DFT results

Ag3AuSn2Ti2Te8 (C2) / r2SCAN+D3(BJ) / E_mix (ref. Ag₂SnTiTe₄ and Au₂SnTiTe₄, both Fmm2) 0.515 meV atom⁻¹
monoclinic AgAu₃Sn₂Ti₂Te₈ (C2) / HSE (remark: doubtful: it includes the strain energy of another functional's geometry) / E_mix (ref. Ag₂SnTiTe₄ and Au₂SnTiTe₄, both Fmm2) 0.148 meV atom⁻¹
AgAuSnTiTe4 (C2) / PET-MAD-S 1.6 (machine-learned potential) / E_mix (ref. Ag₂SnTiTe₄ and Au₂SnTiTe₄, both Fmm2) 0.307 meV atom⁻¹